First-principles data

We ran WC on cobalt mononitride (space group No. 187) and found that its electronic DOS in a window of about ±0.2 eV centered on the Fermi energy is 1.079 states/eV per atom and its average vF is 2.358 10⁵ m/s.
When BaZn2Bi2 (space group No. 139) is calculated with BEEF-vdW, the E_form is -0.40 eV per atom.
When ScGa2Al2 (space group No. 139) (lattice fixed to that of YbGa2Al2) is calculated with r²SCAN, the mean nearest-neighbor separation is 2.635 Å and the ⟨dNN⟩ (Sc site, 16-fold coordination) is 3.317 Å.
We ran r2SCAN+rVV10 on Zr3PdNiCuAl3 (space group No. 174) (biaxial ε∥ = +0.75%, (11-20) plane) and found that its mean atomic volume is 16.7 A^3/atom.
When BaPdO3 (space group No. 194) is calculated with BEEF-vdW, the mean atomic volume is 15.5 A^3/atom.
We ran rev-vdW-DF2 on Ga4TeSe3 (space group No. 186) (uniaxial strain ∥ [1-100]: +1%) (remark: doubtful: the gap is so narrow that the bands may be inverted) and found that its electron effective mass is 0.07 m_0.
We ran GGA-PBEsol on SrLiP (space group No. 194) and found that its elastic constant C33 is 73.45 GPa, its elastic constant C44 is 40.71 GPa, its Poisson's ratio from the Hill-averaged bulk and shear moduli is 0.178, its polycrystalline longitudinal elastic wave velocity vl is 5.580 km s⁻¹, its transverse acoustic velocity vT in polycrystalline form is 3.492 km s⁻¹ and its elastic Debye temperature θD is 411.3 K.
When YPdP (space group P-6m2) is calculated with GGA-PBEsol, the elastic Debye temperature θD is 346.7 K.
We ran optB88-vdW on Sn3Ge7C2 (space group Cm) and found that its electronic DOS in a window of about ±0.4 eV centered on the Fermi energy is 0.341 states/eV per atom.
We ran LDA on D019 Fe3Ga (space group No. 194) (120° spin structure) and found that its net magnetic moment μ is 0.00 μB/atom.
We ran HSE on CaCdPH (space group No. 186) (biaxial ε∥ = -1%, (0001) plane) and found that its lattice constant a is 4.206 Å, its unit cell dimension c is 9.903 Å, its D_calc is 4.038 g/cm3, its mean nearest-neighbor separation is 2.199 Å, its shortest center-to-vertex distance in the P coordination polyhedron is 2.563 Å and its first-shell P bond distance (max.) is 2.563 Å.
When Co2Cu3 (space group R-3m) is calculated with HSE, the E_form is 0.00 eV per atom.
We ran r²SCAN on V2Co4PtGeSi4 (space group I4mm) (at 2.5 GPa) and found that its mean atomic volume is 11.6 A^3/atom.
When SiCl3 (space group No. 148) (+1.5% shear, axes [1-100] and [11-20]) is calculated with HSE06+BSE, the lowest direct exciton binding energy is 2.077 eV, the first bright exciton energy EX is 4.444 eV and the n at 589 nm including e–h interaction is 1.755.
When CAl4Br6O (space group R3m) is calculated with rVV10, the wavenumber of the lowest-lying optical phonon at the Brillouin zone centre (negative if imaginary) is -82.01 cm⁻¹.
When Ti2NbN3 (space group No. 71) is calculated with LAK, the electronic DOS in a window of about ±0.2 eV centered on the Fermi energy is 0.415 states/eV per atom.
We ran r²SCAN on Al4CO4 (space group Cmc21) (+1% uniaxial strain along [001]) and found that its strain-induced change in total energy is 0.595 meV atom⁻¹ and its uniaxial stress σ (positive in tension) is 1.682 GPa.
We ran LMBJ on Na2InGaS4 (space group No. 38) (remark: doubtful) and found that its mh* (harmonic average over directions) is 2.268 m_0.
We ran HSE on A15 Cr3Rh (biaxial ε∥ = -1%, (001) plane) and found that its electronic DOS in a window of about ±0.2 eV centered on the Fermi energy is 0.813 states/eV per atom, its strain-induced change in total energy is 4.510 meV atom⁻¹ and its mean biaxial stress (tension positive) is -6.231 GPa.
When Hg2MgZnSe4 (space group No. 39) is calculated with r²SCAN (remark: doubtful), the mh* (harmonic average over directions) is 0.204 m_0.
We ran AM05 on Al2TeSe2 (space group P1) (on the lattice of Ga2TeSe2) and found that its calculated VBM–CBM gap is 2.18 eV.
We ran LDA on CdAlPTe (space group No. 160) and found that its electron effective mass is 0.08 m_0.
We ran WC on zinc tungstate (space group No. 88) and found that its calculated Eg (direct) is 2.279 eV.
When TeAs2 (space group No. 164) is calculated with r2SCAN+D4, the mean atomic volume is 24.9 A^3/atom.
When NaScAsH (space group No. 186) is calculated with GGA-PBEsol, the elastic constant C13 is 25.39 GPa, the elastic constant C33 is 49.15 GPa, the elastic constant C44 is 28.02 GPa, the Poisson's ratio from the Hill-averaged bulk and shear moduli is 0.285, the polycrystalline longitudinal elastic wave velocity vl is 4.856 km s⁻¹ and the transverse acoustic velocity vT in polycrystalline form is 2.661 km s⁻¹.
When Cu3Mo13 (space group No. 38) is calculated with EAM (force field), the bulk modulus B0 is 204 GPa.
We ran r²SCAN on HfFe5B2 (space group No. 71) and found that its E_form is -0.29 eV per atom.
When Cr3HfCN3 (space group No. 123) is calculated with PBEsol+DMFT, the largest lasting magnetic moment of any d shell in the paramagnetic regime is 2.851 Bohr magnetons and the instantaneous d-shell moment (maximum over sites) is 3.061 Bohr magnetons.
We ran GGA-PBEsol on PtIn2GeO6 (space group R3) (+3.6% uniaxial strain along [0001]) and found that its mean atomic volume is 12.0 A^3/atom.
We ran rVV10 on thiourea (CH4N2S) phase VI (at a pressure of 2 GPa) and found that its electron effective mass is 1.66 m_0.
When Hf4NbS8Te2 (space group No. 156) (under uniaxial strain of +2% in the [11-20] direction, other dimensions fixed) is calculated with HSE, the calculated VBM–CBM gap is 0.00 eV.
We ran r²SCAN on Ag2UO4 (space group No. 65) and found that its calculated Eg (direct) is 1.017 eV.